Q: What does optB88-vdW give for a 2D form of PbSe (+2.4% in-plane biaxial strain)?
A: The ionization energy is 4.93 eV.

Task: estimate the DFT (PBE) result for a sheet of HfZr2S6 (+1.5% uniaxial strain in its plane, at right angles to a shortest lattice vector).
Answer: ionization energy 6.32 eV